First-principles data

Sc4C3 [No. 220], Sc 2p3/2 core level | hybrid DFT (HSE06) | VBM-referenced binding energy (BE): 398.29 eV